formula & case & functional & remark & result \\
\hline
bare Cu(100) surface & N atom (bonded to 2 H, and to 2 Cu of the surface) of intact adsorbed NH2, coverage = 0.99/nm2 & PBEsol ΔSCF on r2SCAN+rVV10 geometries & - & N 1s core-level binding energy relative to E$_{F}$ (calibrated against one experimental peak) 397.67 eV \\
AlN(0001), with three F for every four top Al atoms & N atom (bonded to 2 H and C, and to Al of the surface; donating 2 H bonds to F) of intact adsorbed aniline, coverage 1.00 per nm² & r2SCAN ΔSCF on r2SCAN+rVV10 geometries & its lab check passed, but had no case like this; the slab has an unscreened polarization field; the slab's own field lowers the top's lines by roughly 0.55 eV against the substrate's; a bond of the surface opens & N 1s binding energy (referenced to the vacuum level of the adsorbate-free surface, calibrated to one measured line) 407.00 eV; N 1s core-level shift with respect to the substrate line 3.67 eV; ΔBE_initial(N 1s) vs. substrate peak 2.58 eV \\
TiN(111) with a full NH adlayer extending the nitrogen sublattice & surface N atom (bonded to H and Ti, and to N of the adsorbate; 1.1 Å above the adsorbate-free surface's top heavy atom) beside adsorbed atomic N, coverage = 1.08/nm2 & r2SCAN ΔSCF on r2SCAN+rVV10 geometries & its lab check passed, but had no case like this; an idealized termination; a bond of the surface opens & N 1s core-level binding energy relative to E$_{F}$ (calibrated against one experimental peak) 397.71 eV; N 1s core-level shift with respect to the substrate line 0.49 eV; ΔBE_initial(N 1s) vs. substrate peak -0.17 eV; N 1s final-state shift vs. the substrate line 0.66 eV \\
hydroxylated α-Al2O3(0001), with 15.3 bridging OH per nm² & N atom (in a molecule with no bond to the surface; bonded to 2 C and Si; accepting an H bond from O; one of 2 alike) of intact adsorbed SiMe2(NMe2)2, coverage 0.73 per nm² & r2SCAN ΔSCF on r2SCAN+rVV10 geometries & its lab check passed, but had no case like this & N 1s binding energy (referenced to the vacuum level of the adsorbate-free surface, calibrated to one measured line) 403.21 eV \\
pristine In$_{0.5}$Ga$_{0.5}$As(110) & N atom (bonded to 3 H, and to Ga of the surface) of intact adsorbed NH3, coverage = 0.69/nm2 & HSE06 ΔSCF on r2SCAN+rVV10 geometries & its lab check passed, but had no case like this; the alloy is an ordered stand-in & N 1s binding energy (referenced to the vacuum level of the adsorbate-free surface, calibrated to one measured line) 405.35 eV \\
β-Si$_{3}$N$_{4}$(0001) surface with 6.0 NH$_{2}$ and 6.0 NH groups per nm² & N atom (in C8H21N3Ta; bonded to 2 H and Ta) of the adsorbed product of the step N-Ta(NtBu)(NEt2)2* + NH3 → N-Ta(NtBu)(NH2)(NEt2)* + HNEt2 (earlier: Ta(NtBu)(NEt2)3 binds at N-H and loses NEt2 as HNEt2), coverage = 0.67/nm2 & HSE06 ΔSCF on r2SCAN+rVV10 geometries & its lab check passed, but had no case like this; the product may have lower forms & N 1s binding energy (referenced to the vacuum level of the adsorbate-free surface, calibrated to one measured line) 402.56 eV; N 1s core-level shift with respect to the substrate line 2.12 eV \\
bare Pd(111) surface & N atom (in C6H18N3Si; bonded to 2 C and Si, and to Pd of the surface; one of 2 alike) of reacted SiH(NMe2)3 (split into C6H18N3Si (on Pd) and H (on Pd)), coverage = 0.95/nm2 & r2SCAN ΔSCF on r2SCAN+rVV10 geometries & its lab check passed, but had no case like this; other products may be lower & N 1s core-level binding energy relative to E$_{F}$ (calibrated against one experimental peak) 398.62 eV \\
bare Al(111) & N atom (in C6H18N3Sn; bonded to 2 C and Sn, and to Al of the surface; one of 2 alike) of reacted Sn(NMe2)4 (split into C6H18N3Sn (on Al) and C2H6N (on Al)), coverage 0.91 per nm² & r2SCAN ΔSCF on r2SCAN+rVV10 geometries & its lab check passed, but had no case like this; other products may be lower & N 1s core-level binding energy relative to E$_{F}$ (calibrated against one experimental peak) 398.07 eV \\
fluorinated (-111) surface of monoclinic HfO$_{2}$ with 18.3 F atoms per nm² & N atom (bonded to 3 Si) of intact adsorbed trisilylamine, coverage = 0.76/nm2 & PBEsol ΔSCF on r2SCAN+rVV10 geometries & its lab check passed, but had no case like this; the surface is metastable, as it has a lower form; a bond of the surface opens & N 1s binding energy (referenced to the vacuum level of the adsorbate-free surface, calibrated to one measured line) 403.80 eV \\
Si$_{0.5}$Ge$_{0.5}$(100) surface with OH bound to the Si atom and H to the Ge atom of each dimer, on alternating sides of the row & N atom (in C6H18N3Ti; bonded to 2 C and Ti; one of 3 alike) of the adsorbed product of the step O-H* + Ti(NMe2)4 → O-Ti(NMe2)3* + HNMe2, coverage = 0.82/nm2 & PBEsol ΔSCF on r2SCAN+rVV10 geometries & its lab check passed, but had no case like this; one random arrangement of the alloy; the product may have lower forms & N 1s binding energy (referenced to the vacuum level of the adsorbate-free surface, calibrated to one measured line) 402.50 eV \\
hydroxylated anatase TiO2(001), with 4.7 terminal OH per nm² & N atom (in C8H25N4Ti; bonded to 2 C and Ti; accepting an H bond from O; one of 3 alike) of reacted Ti(NMe2)4 (turned into C8H25N4Ti (with H from the slab, on O)), coverage 0.78 per nm² & HSE06 ΔSCF on r2SCAN+rVV10 geometries & its lab check passed, but had no case like this; the real surface's full reconstruction is left out; other products may be lower & N 1s binding energy (referenced to the vacuum level of the adsorbate-free surface, calibrated to one measured line) 403.52 eV \\
pristine GaN(10-10) & surface N atom (bonded to 3 Ga, and to C of the adsorbate; 0.1 Å below the adsorbate-free surface's top heavy atom) beside intact adsorbed Mo(CO)6, coverage = 1.01/nm2 & HSE06 ΔSCF on r2SCAN+rVV10 geometries & its lab check passed, but had no case like this & N 1s binding energy (referenced to the vacuum level of the adsorbate-free surface, calibrated to one measured line) 402.90 eV; N 1s core-level shift with respect to the substrate line 1.11 eV \\
4H-SiC(0001) with each outermost Si capped by one OH & N atom (bonded to 2 C and Zr; accepting an H bond from O; one of 4 alike) of intact adsorbed Zr(NMe2)4, coverage = 1.02/nm2 & r2SCAN ΔSCF on r2SCAN+rVV10 geometries & its lab check passed, but had no case like this; an idealized termination; at best metastable, as a reacted form is lower & N 1s binding energy (referenced to the vacuum level of the adsorbate-free surface, calibrated to one measured line) 402.64 eV \\
hydroxylated monoclinic ZrO$_{2}$ (-111) facet with 4.5 μ-OH groups per nm² & N atom (bonded to H, C and Si, and to Zr of the surface) of intact adsorbed SiH2(NHtBu)2, coverage = 0.75/nm2 & PBEsol ΔSCF on r2SCAN+rVV10 geometries & its lab check passed, but had no case like this; a bond of the surface opens & N 1s binding energy (referenced to the vacuum level of the adsorbate-free surface, calibrated to one measured line) 403.09 eV \\
Ru(0001), with a full layer of H in fcc hollows & N atom (in a molecule with no bond to the surface; bonded to 2 C and Si) of intact adsorbed trimethyl(pyrrolidino)silane, coverage 0.99 per nm² & PBEsol ΔSCF on r2SCAN+rVV10 geometries & its lab check passed, but had no case like this; the hole is probably overscreened in this small cell & N 1s core-level binding energy relative to E$_{F}$ (calibrated against one experimental peak) 397.69 eV \\
Mo(110) surface with a 1/2 ML (2×1) oxygen overlayer in threefold sites & N atom (in C6H14N; bonded to 2 C, and to 2 Mo of the surface) of the adsorbed product of the step SiH3(NiPr2) → SiH3* + NiPr2*, coverage = 0.89/nm2 & PBEsol ΔSCF on r2SCAN+rVV10 geometries & its lab check passed, but had no case like this; the product may have lower forms & N 1s core-level binding energy relative to E$_{F}$ (calibrated against one experimental peak) 397.99 eV \\